First-principles data

tetragonal Pb7Si (#115)
functional: DFT (r2SCAN)
remark: doubtful
near-Fermi-level density of states (DOS, window half-width ≈ 0.2 eV): 0.275 states/eV per atom

Nb4CrMoB4 (P4/m)
functional: r²SCAN+rVV10
near-Fermi-level density of states (DOS, window half-width ≈ 0.2 eV): 0.316 states/eV per atom

orthorhombic AuCu4Mg3Zn (#42)
functional: HISS
near-Fermi-level density of states (DOS, window half-width ≈ 0.2 eV): 0.231 states/eV per atom

orthorhombic Ti2Co3Al (#65)
functional: DFT (r2SCAN)
near-Fermi-level density of states (DOS, window half-width ≈ 0.2 eV): 0.325 states/eV per atom
electron spin polarization in an energy window around E_F: 92.56 %
highest spin moment of any atom: 1.148 μB